Relaxed structures from a DFT study of these cases:
- Al on Si's site with added H near the interface of nitrided SiO2 on 4H-SiC(11-20)
- Al on Si's site near the interface of nitrided SiO2 on 4H-SiC(11-20)

They can include metastable forms and reference structures, such as a clean host or a free molecule. Learned potentials proposed many of the starting structures, and made any amorphous part.

A periodic cell (AlC68H4N12O60Si106, charge -1), relaxed in r2SCAN:
251
Lattice="10.6618 0 0 0 10.0772 0 0.2082 1.0451 27.3764" pbc="T T T"
Si 2.635 0.176 0.608
C 2.723 2.137 0.568
Si 0.947 2.888 0.645
Si 8.015 0.408 0.737
Si 9.95 5.393 0.691
Si 6.197 7.823 0.719
C 6.302 9.696 0.707
Si 6.266 2.86 0.79
Si 4.587 5.293 0.786
Si 0.936 7.848 0.78
N 7.853 2.159 0.913
N 6.212 4.613 0.901
N 0.876 4.651 0.857
N 4.622 7.046 0.91
N 10.009 7.144 0.902
N 1.005 9.612 0.854
C 0.041 2.135 2.138
C 8.934 4.675 2.129
C 3.618 9.666 2.133
Si 0.075 0.246 2.18
Si 5.376 0.271 2.209
C 5.347 2.154 2.25
Si 3.582 2.752 2.212
Si 8.911 2.785 2.185
C 3.582 4.649 2.225
Si 1.819 5.28 2.212
Si 7.163 5.292 2.206
C 1.874 7.161 2.225
C 7.205 7.179 2.155
Si 3.646 7.76 2.217
Si 8.979 7.806 2.189
C 8.962 9.708 2.162
Si 2.719 0.226 3.722
Si 8.069 0.256 3.745
C 2.693 2.126 3.732
Si 0.918 2.76 3.733
Si 9.821 5.291 3.737
Si 6.298 7.807 3.741
C 0.938 9.695 3.745
C 6.286 9.699 3.733
C 8.063 2.159 3.755
Si 6.27 2.775 3.773
C 0.934 4.653 3.753
C 6.285 4.669 3.763
Si 4.494 5.282 3.772
C 4.517 7.183 3.77
C 9.83 7.192 3.753
Si 0.957 7.802 3.764
Si 0.06 0.247 5.294
Si 5.394 0.248 5.284
C 0.049 2.142 5.28
C 5.381 2.143 5.293
Si 3.599 2.759 5.287
Si 8.938 2.77 5.301
C 3.604 4.649 5.295
C 8.939 4.66 5.278
Si 1.826 5.281 5.296
Si 7.163 5.292 5.3
C 1.841 7.179 5.292
C 7.175 7.186 5.275
Si 3.62 7.805 5.302
Si 8.95 7.808 5.295
C 3.614 9.694 5.269
C 8.945 9.697 5.283
C 2.716 2.141 6.825
C 8.048 2.146 6.833
Si 0.94 2.765 6.829
Si 6.27 2.77 6.836
C 0.941 4.654 6.828
C 6.274 4.659 6.83
Si 4.497 5.286 6.838
Si 9.829 5.29 6.83
C 4.505 7.182 6.831
C 9.837 7.184 6.824
Si 0.952 7.805 6.833
Si 6.281 7.808 6.821
C 0.947 9.694 6.831
C 6.277 9.697 6.816
Si 2.723 10.324 6.828
Si 8.054 10.328 6.832
C 7.168 7.187 8.339
C 5.381 2.144 8.359
C 10.713 2.142 8.363
Si 3.606 2.767 8.376
Si 8.935 2.768 8.382
C 3.608 4.656 8.366
C 8.938 4.657 8.363
Si 1.832 5.287 8.371
Si 7.163 5.296 8.372
C 1.845 7.181 8.356
Si 3.621 7.806 8.38
Si 8.945 7.805 8.367
C 3.612 9.696 8.363
C 8.944 9.696 8.364
Si 5.391 10.326 8.366
Si 10.72 10.325 8.383
C 2.712 2.142 9.914
C 8.044 2.145 9.917
Si 0.934 2.762 9.913
Si 6.265 2.777 9.902
C 0.939 4.65 9.899
C 6.274 4.659 9.899
Si 4.502 5.291 9.91
Si 9.825 5.288 9.911
C 4.512 7.186 9.911
C 9.85 7.182 9.884
Si 0.955 7.802 9.898
Si 6.3 7.801 9.908
C 0.949 9.693 9.924
C 6.279 9.697 9.888
Si 2.726 10.322 9.921
Si 8.054 10.326 9.916
C 10.708 2.134 11.444
C 5.379 2.173 11.423
C 8.93 4.645 11.45
C 3.616 4.662 11.437
Si 1.835 5.28 11.435
Si 7.158 5.311 11.443
C 1.839 7.184 11.414
C 7.219 7.164 11.367
Si 8.954 7.799 11.428
C 8.941 9.7 11.45
Si 5.407 10.344 11.434
Si 3.596 2.778 11.46
Si 8.925 2.758 11.475
Si 3.627 7.799 11.471
C 3.613 9.706 11.459
Si 10.715 10.313 11.483
C 2.668 2.153 13.04
Si 0.896 2.729 13.014
Si 6.253 2.793 12.991
C 0.932 4.634 12.979
C 6.271 4.684 13.027
Si 4.474 5.314 13.005
Si 9.844 5.292 12.964
C 4.463 7.158 13.018
C 9.883 7.177 12.959
Si 0.983 7.79 12.979
Al 6.315 7.807 13.026
C 6.291 9.795 12.959
Si 2.708 10.344 13.008
Si 8.058 10.314 13.024
C 8.034 2.151 13.05
C 0.952 9.682 13.078
N 10.587 2.006 14.33
N 5.219 2.179 14.274
N 3.484 4.634 14.322
N 1.966 7.12 14.275
Si 1.879 5.379 14.418
N 7.376 7.109 14.396
N 9.013 9.582 14.361
Si 5.347 10.487 14.364
Si 9.007 2.775 14.543
Si 3.639 2.89 14.471
Si 7.262 5.389 14.493
Si 3.562 7.824 14.469
Si 8.946 7.804 14.468
C 3.648 9.699 14.487
C 9.02 4.666 14.56
Si 10.596 10.33 14.56
H 3.133 10.059 15.387
O 6.331 10.153 15.6
O 0.941 5.116 15.749
H 8.431 2.272 15.811
O 6.473 4.861 15.82
O 9.739 7.12 15.759
Si 10.008 5.501 15.917
O 4.149 7.323 15.911
O 3.13 2.523 16.002
O 0.447 9.907 16.088
O 4.153 4.677 17.143
Si 5.742 5.032 17.224
Si 6.388 10.013 17.169
Si 3.329 3.318 17.412
O 9.549 5.056 17.416
Si 4.637 7.584 17.418
O 5.141 9.104 17.639
O 7.773 9.334 17.593
O 5.842 6.553 17.75
Si 0.533 9.969 17.712
O 6.413 1.393 17.826
O 0.392 1.437 18.145
O 1.9 3.579 18.1
O 6.393 3.997 18.282
O 1.955 9.428 18.273
O 4.209 2.494 18.515
O 3.44 7.327 18.482
O 10.082 9.146 18.581
Si 5.815 2.561 18.732
Si 0.944 2.659 19.021
Si 9.879 5.02 18.988
Si 8.526 9.283 19.009
O 0.44 6.041 19.325
Si 2.751 8.504 19.34
O 10.324 3.537 19.463
O 7.893 8.025 19.807
O 8.625 5.49 19.918
O 8.262 10.587 19.953
O 3.939 9.323 20.071
O 1.813 2.153 20.289
O 6.286 2.329 20.251
O 1.795 7.908 20.511
Si 0.667 6.788 20.745
Si 8.439 6.864 20.773
Si 7.201 1.203 20.967
O 9.907 7.4 21.243
Si 4.56 9.778 21.482
O 6.146 10.143 21.473
Si 2.351 1.831 21.758
O 3.745 1.036 21.865
O 1.044 5.712 21.908
O 7.472 6.627 22.04
O 8.056 1.959 22.127
O 1.174 0.972 22.484
O 4.303 8.58 22.541
O 2.647 3.166 22.635
O 9.689 4.114 22.649
O 7.008 4.219 22.945
Si 8.331 3.275 23.038
Si 0.185 5.156 23.166
Si 6.846 5.798 23.296
O 5.309 6.306 23.561
Si 4.943 7.883 23.846
O 10.18 6.365 23.978
O 6.396 8.534 24.06
Si 1.026 10.843 24.079
Si 2.317 3.393 24.203
O 1.206 4.546 24.254
O 10.138 10.717 24.449
O 1.917 9.589 24.53
O 8.591 2.789 24.57
O 7.692 5.985 24.675
O 1.649 2.061 24.83
O 7.563 10.527 25.016
O 3.605 3.749 25.095
Si 9.1 6.662 25.122
O 4.012 8.224 25.14
O 8.888 8.262 25.051
Si 8.897 1.336 25.2
Si 7.433 8.938 25.203
Si 2.856 9.175 25.78
Si 4.044 3.999 26.628
O 9.54 6.128 26.585
O 6.906 8.406 26.627
O 3.397 10.496 26.619
O 9.169 1.323 26.786
O 5.598 3.481 26.834
H 0.415 3.624 26.785
O 4.114 5.628 26.849
O 1.889 8.373 26.8
H 5.971 11.089 27.193

A periodic cell (AlC68H4N12O60Si106, net moment 1 μB), relaxed in r2SCAN:
251
Lattice="10.6618 0 0 0 10.0772 0 0.2082 1.0451 27.3764" pbc="T T T"
Si 2.63 0.173 0.595
C 2.719 2.134 0.559
Si 0.943 2.884 0.633
Si 8.011 0.404 0.724
Si 9.945 5.389 0.679
Si 6.192 7.82 0.708
C 6.297 9.694 0.699
Si 6.263 2.857 0.779
Si 4.582 5.29 0.774
Si 0.93 7.845 0.769
N 1 9.608 0.848
N 7.848 2.155 0.907
N 0.871 4.647 0.85
N 6.207 4.61 0.895
N 4.618 7.042 0.904
N 10.004 7.14 0.898
C 0.036 2.131 2.13
C 8.928 4.671 2.122
C 3.613 9.663 2.126
Si 0.07 0.242 2.168
Si 5.37 0.267 2.197
C 5.342 2.151 2.242
Si 3.577 2.748 2.199
Si 8.906 2.781 2.174
C 3.577 4.645 2.217
Si 1.814 5.276 2.201
Si 7.159 5.288 2.195
C 1.868 7.157 2.219
C 7.198 7.175 2.15
Si 3.639 7.757 2.206
Si 8.973 7.803 2.178
C 8.956 9.704 2.155
Si 2.714 0.223 3.708
Si 8.064 0.252 3.732
C 2.688 2.122 3.724
C 8.059 2.155 3.749
Si 0.913 2.756 3.72
C 0.929 4.649 3.746
Si 9.816 5.286 3.724
C 9.823 7.188 3.748
Si 6.291 7.803 3.729
C 0.933 9.691 3.738
C 6.28 9.695 3.726
Si 6.266 2.771 3.76
C 6.279 4.665 3.756
Si 4.488 5.278 3.759
C 4.51 7.179 3.764
Si 0.95 7.798 3.752
Si 0.055 0.244 5.281
Si 5.389 0.244 5.27
C 0.045 2.137 5.274
C 5.376 2.139 5.286
Si 3.594 2.755 5.273
Si 8.933 2.765 5.288
C 3.598 4.645 5.287
C 8.933 4.655 5.272
Si 1.82 5.276 5.283
Si 7.158 5.287 5.288
C 1.834 7.174 5.286
C 7.169 7.181 5.272
Si 3.613 7.802 5.288
Si 8.942 7.805 5.284
C 3.608 9.69 5.262
C 8.939 9.693 5.277
C 2.712 2.137 6.818
C 8.044 2.142 6.829
Si 0.935 2.76 6.816
Si 6.265 2.765 6.823
C 0.936 4.649 6.822
C 6.269 4.654 6.824
Si 4.49 5.28 6.823
Si 9.824 5.283 6.816
C 4.496 7.177 6.824
C 9.83 7.178 6.82
Si 0.944 7.803 6.82
Si 6.271 7.806 6.807
C 0.942 9.69 6.825
C 6.272 9.693 6.81
Si 2.719 10.321 6.813
Si 8.05 10.325 6.818
C 7.165 7.18 8.334
C 5.378 2.14 8.354
C 10.71 2.138 8.358
Si 3.601 2.762 8.363
Si 8.933 2.761 8.37
C 3.602 4.651 8.358
C 8.935 4.652 8.358
Si 1.825 5.28 8.357
Si 7.159 5.285 8.359
C 1.834 7.176 8.351
Si 3.612 7.804 8.364
Si 8.939 7.806 8.355
C 3.607 9.692 8.357
C 8.941 9.693 8.359
Si 5.386 10.324 8.351
Si 10.718 10.322 8.371
C 2.711 2.138 9.909
C 8.043 2.142 9.915
Si 0.932 2.756 9.902
Si 6.262 2.768 9.891
C 0.937 4.646 9.894
C 6.271 4.653 9.892
Si 4.495 5.281 9.895
Si 9.819 5.278 9.9
C 4.506 7.179 9.899
C 9.837 7.175 9.883
Si 0.954 7.805 9.892
Si 6.284 7.808 9.888
C 0.947 9.69 9.921
C 6.277 9.696 9.882
Si 2.726 10.321 9.91
Si 8.056 10.323 9.905
C 7.225 7.147 11.344
C 10.71 2.134 11.442
C 5.38 2.169 11.42
C 8.933 4.643 11.448
C 3.616 4.655 11.427
Si 1.833 5.271 11.426
Si 7.152 5.282 11.434
C 1.841 7.177 11.406
Si 8.97 7.813 11.443
C 8.944 9.701 11.448
Si 5.408 10.344 11.424
Si 3.594 2.77 11.452
Si 8.925 2.75 11.47
Si 3.63 7.804 11.454
C 3.615 9.703 11.454
Si 10.722 10.315 11.479
C 6.3 9.793 12.949
C 2.674 2.15 13.037
Si 0.9 2.724 13.011
Si 6.256 2.782 12.987
C 0.939 4.63 12.974
C 6.276 4.677 13.021
Si 4.473 5.293 12.992
Si 9.85 5.284 12.963
C 4.466 7.144 13
C 9.898 7.173 12.956
Si 1.001 7.799 12.976
Si 2.716 10.344 13.005
Si 8.069 10.318 13.025
C 8.038 2.15 13.05
Al 6.316 7.827 13.052
C 0.96 9.682 13.077
N 10.594 2.006 14.328
N 5.228 2.172 14.271
N 3.494 4.627 14.312
N 2.003 7.113 14.25
Si 1.892 5.367 14.411
N 7.401 7.105 14.363
N 9.027 9.582 14.355
Si 5.361 10.486 14.368
Si 9.014 2.772 14.546
Si 3.645 2.881 14.475
Si 7.273 5.375 14.487
Si 3.587 7.831 14.483
Si 8.97 7.813 14.476
C 3.661 9.699 14.482
C 9.03 4.665 14.558
Si 10.612 10.334 14.569
H 3.151 10.055 15.388
O 6.352 10.13 15.587
O 0.953 5.132 15.739
H 8.434 2.27 15.811
O 6.474 4.884 15.81
O 9.752 7.122 15.757
Si 10.017 5.5 15.925
O 4.183 7.321 15.906
O 3.136 2.522 15.999
O 0.461 9.899 16.083
O 4.161 4.676 17.128
Si 5.747 5.034 17.226
Si 6.404 10.014 17.166
Si 3.336 3.318 17.416
O 9.556 5.054 17.412
Si 4.65 7.587 17.428
O 5.151 9.11 17.627
O 7.787 9.334 17.586
Si 0.544 9.97 17.717
O 6.42 1.404 17.792
O 5.853 6.555 17.75
O 0.399 1.442 18.126
O 1.904 3.58 18.091
O 6.406 3.994 18.267
O 1.968 9.43 18.267
O 4.22 2.494 18.508
O 3.44 7.328 18.468
O 10.091 9.144 18.573
Si 5.828 2.558 18.724
Si 0.949 2.659 19.017
Si 9.882 5.019 18.994
Si 8.535 9.28 19.01
O 0.443 6.04 19.32
Si 2.757 8.504 19.341
O 10.325 3.533 19.452
O 7.896 8.019 19.794
O 8.624 5.488 19.911
O 8.269 10.585 19.946
O 3.954 9.312 20.063
O 6.299 2.321 20.236
O 1.817 2.147 20.277
O 1.796 7.907 20.503
Si 0.668 6.787 20.744
Si 8.439 6.863 20.77
Si 7.21 1.198 20.967
O 9.907 7.402 21.233
Si 4.566 9.775 21.479
O 6.153 10.139 21.466
O 3.749 1.036 21.846
Si 2.353 1.826 21.75
O 1.044 5.711 21.902
O 7.468 6.627 22.033
O 8.062 1.958 22.122
O 1.178 0.965 22.472
O 4.302 8.58 22.537
O 2.645 3.163 22.624
O 9.689 4.113 22.641
O 7.008 4.218 22.935
Si 8.332 3.276 23.034
Si 0.185 5.154 23.163
Si 6.842 5.795 23.289
O 5.305 6.303 23.553
Si 4.941 7.879 23.84
O 10.18 6.365 23.972
O 6.393 8.531 24.055
Si 1.024 10.838 24.068
Si 2.316 3.388 24.192
O 1.206 4.543 24.248
O 10.135 10.716 24.438
O 1.911 9.582 24.522
O 8.59 2.79 24.566
O 7.69 5.983 24.667
O 1.649 2.055 24.819
O 8.886 8.26 25.047
O 7.56 10.526 25.012
O 3.604 3.742 25.084
Si 9.097 6.66 25.112
O 4.01 8.219 25.136
Si 8.896 1.335 25.191
Si 7.431 8.936 25.195
Si 2.851 9.169 25.769
Si 4.041 3.995 26.615
O 9.533 6.125 26.578
O 6.905 8.402 26.621
O 3.392 10.49 26.613
O 9.168 1.32 26.779
O 5.594 3.477 26.827
H 0.407 3.618 26.776
O 4.109 5.623 26.841
O 1.886 8.368 26.795
H 5.967 11.085 27.184

A periodic cell (AlC68H4N12O60Si106, charge +1), relaxed in r2SCAN:
251
Lattice="10.6618 0 0 0 10.0772 0 0.2082 1.0451 27.3764" pbc="T T T"
Si 2.623 0.176 0.586
C 2.712 2.138 0.555
Si 0.937 2.887 0.624
Si 8.005 0.408 0.715
Si 9.937 5.394 0.671
Si 6.184 7.825 0.7
C 6.29 9.698 0.695
Si 6.256 2.862 0.772
Si 4.574 5.295 0.766
Si 0.922 7.85 0.762
N 0.993 9.612 0.847
N 7.84 2.159 0.907
N 0.861 4.65 0.852
N 6.197 4.614 0.894
N 4.611 7.046 0.905
N 9.997 7.144 0.898
C 0.029 2.136 2.129
C 8.921 4.676 2.121
C 7.19 7.181 2.149
C 3.605 9.668 2.124
Si 0.062 0.247 2.161
Si 5.363 0.272 2.189
C 5.335 2.155 2.24
Si 3.569 2.752 2.19
Si 8.899 2.786 2.167
C 3.569 4.65 2.215
Si 1.806 5.282 2.194
Si 7.151 5.294 2.188
C 1.859 7.162 2.219
Si 3.631 7.763 2.199
Si 8.965 7.809 2.171
C 8.949 9.709 2.153
Si 2.708 0.227 3.701
Si 8.058 0.257 3.725
C 2.682 2.126 3.723
C 8.052 2.159 3.748
Si 0.906 2.76 3.712
C 0.921 4.652 3.745
Si 9.807 5.291 3.717
C 9.816 7.191 3.747
Si 0.943 7.804 3.747
Si 6.284 7.808 3.722
C 0.926 9.695 3.737
C 6.273 9.7 3.723
Si 6.258 2.775 3.753
C 6.272 4.669 3.755
Si 4.48 5.282 3.751
C 4.503 7.183 3.762
Si 0.051 0.248 5.276
Si 5.384 0.249 5.264
C 0.04 2.141 5.275
C 5.37 2.143 5.286
Si 3.587 2.758 5.266
Si 8.926 2.769 5.282
C 3.592 4.648 5.286
C 8.928 4.659 5.272
Si 1.813 5.28 5.277
Si 7.15 5.29 5.28
C 1.828 7.177 5.285
C 7.163 7.184 5.269
Si 3.608 7.807 5.284
Si 8.936 7.811 5.28
C 3.603 9.694 5.261
C 8.934 9.697 5.275
C 2.709 2.14 6.819
C 8.04 2.145 6.83
Si 0.93 2.763 6.812
Si 6.258 2.768 6.817
C 0.933 4.652 6.822
C 6.265 4.657 6.823
Si 4.484 5.282 6.817
Si 9.818 5.285 6.811
C 4.492 7.178 6.824
C 9.827 7.18 6.818
Si 0.942 7.808 6.82
Si 6.269 7.812 6.805
C 0.939 9.694 6.825
C 6.268 9.696 6.808
Si 2.717 10.325 6.81
Si 8.048 10.329 6.815
C 7.165 7.181 8.33
Si 5.387 10.328 8.349
C 5.376 2.142 8.355
C 10.709 2.14 8.361
Si 3.596 2.764 8.361
Si 8.928 2.764 8.368
C 3.602 4.653 8.358
C 8.934 4.654 8.359
Si 1.821 5.281 8.354
Si 7.154 5.287 8.354
C 1.832 7.176 8.351
Si 3.614 7.809 8.367
Si 8.939 7.811 8.357
C 3.605 9.694 8.358
C 8.94 9.696 8.359
Si 10.719 10.326 8.371
C 2.713 2.139 9.912
C 8.044 2.144 9.918
Si 0.93 2.757 9.904
Si 6.259 2.769 9.891
C 0.94 4.647 9.896
C 6.273 4.654 9.893
Si 4.493 5.281 9.894
Si 9.817 5.278 9.9
C 4.508 7.179 9.901
C 9.839 7.174 9.882
Si 0.958 7.811 9.899
Si 6.292 7.811 9.894
C 0.948 9.692 9.923
C 6.279 9.697 9.88
Si 2.73 10.324 9.913
Si 8.058 10.327 9.908
C 7.229 7.147 11.347
C 10.715 2.136 11.446
C 5.384 2.17 11.422
C 3.622 4.654 11.428
Si 1.834 5.269 11.43
Si 7.152 5.283 11.435
C 1.845 7.175 11.409
C 8.951 9.701 11.447
Si 5.413 10.346 11.429
Si 8.927 2.75 11.474
Si 3.594 2.77 11.457
C 8.94 4.644 11.451
Si 3.64 7.808 11.464
Si 8.972 7.814 11.452
C 3.618 9.703 11.456
Si 10.729 10.319 11.487
C 6.306 9.789 12.947
C 2.682 2.151 13.04
Si 0.906 2.724 13.018
Si 6.261 2.781 12.991
C 0.948 4.63 12.979
C 6.284 4.677 13.021
Si 4.477 5.291 12.998
Si 9.854 5.281 12.971
C 4.469 7.142 13.006
C 9.906 7.171 12.957
Si 1.01 7.803 12.99
Si 2.724 10.347 13.015
Si 8.074 10.32 13.033
C 8.046 2.15 13.053
Al 6.327 7.825 13.056
C 0.966 9.683 13.08
N 2.018 7.112 14.25
N 10.601 2.006 14.332
N 5.236 2.169 14.272
N 3.502 4.624 14.312
Si 1.902 5.365 14.42
N 7.413 7.102 14.364
N 9.039 9.579 14.352
Si 5.372 10.484 14.379
Si 3.653 2.878 14.486
Si 7.281 5.37 14.496
Si 3.6 7.833 14.5
Si 8.977 7.812 14.495
C 3.67 9.7 14.488
Si 9.022 2.771 14.555
C 9.04 4.664 14.562
Si 10.625 10.336 14.584
H 3.168 10.055 15.399
O 6.371 10.117 15.583
O 0.962 5.132 15.742
H 8.438 2.26 15.814
O 6.477 4.881 15.81
O 9.767 7.12 15.76
Si 10.027 5.496 15.94
O 4.194 7.317 15.912
O 3.142 2.519 16.001
O 0.469 9.891 16.086
O 4.167 4.67 17.123
Si 5.753 5.028 17.234
Si 6.418 10.01 17.17
Si 3.341 3.314 17.426
O 9.558 5.048 17.416
Si 4.66 7.584 17.441
O 5.161 9.108 17.622
O 7.802 9.333 17.583
O 5.865 6.55 17.749
Si 0.553 9.964 17.728
O 6.426 1.408 17.775
O 0.407 1.439 18.116
O 1.907 3.576 18.089
O 6.415 3.987 18.267
O 1.979 9.423 18.263
O 4.228 2.488 18.509
O 3.448 7.323 18.471
O 10.099 9.136 18.575
Si 5.837 2.551 18.726
Si 0.952 2.652 19.018
Si 9.882 5.012 19.004
Si 8.543 9.271 19.015
O 0.443 6.034 19.321
Si 2.763 8.498 19.348
O 10.326 3.523 19.449
O 7.897 8.008 19.785
O 8.622 5.48 19.913
O 8.274 10.576 19.947
O 3.961 9.307 20.063
O 6.308 2.308 20.233
O 1.823 2.135 20.271
O 1.795 7.904 20.501
Si 0.668 6.784 20.746
Si 8.436 6.857 20.772
Si 7.216 1.188 20.973
O 9.905 7.398 21.231
Si 4.569 9.771 21.482
O 6.157 10.13 21.47
Si 2.355 1.82 21.749
O 3.753 1.032 21.846
O 1.044 5.708 21.903
O 7.463 6.625 22.032
O 8.066 1.952 22.125
O 1.178 0.959 22.469
O 4.297 8.577 22.539
O 2.641 3.159 22.619
O 9.687 4.112 22.639
O 7.005 4.213 22.932
Si 8.331 3.274 23.033
Si 0.184 5.15 23.162
Si 6.837 5.789 23.286
O 5.301 6.298 23.555
Si 4.937 7.874 23.84
O 10.18 6.362 23.972
O 6.389 8.53 24.055
Si 1.021 10.835 24.064
Si 2.311 3.384 24.185
O 1.201 4.537 24.25
O 10.134 10.713 24.438
O 1.906 9.577 24.522
O 8.588 2.79 24.567
O 7.685 5.979 24.665
O 1.649 2.05 24.818
O 8.884 8.258 25.049
O 7.558 10.525 25.02
O 3.6 3.741 25.079
Si 9.091 6.657 25.105
O 4.009 8.215 25.14
Si 8.894 1.334 25.186
Si 7.429 8.934 25.191
Si 2.849 9.166 25.763
Si 4.035 3.998 26.605
O 9.524 6.124 26.577
O 6.902 8.4 26.621
O 3.387 10.488 26.614
O 9.167 1.325 26.779
O 5.586 3.48 26.826
H 0.395 3.621 26.772
O 4.099 5.626 26.839
O 1.885 8.367 26.798
H 5.961 11.089 27.179
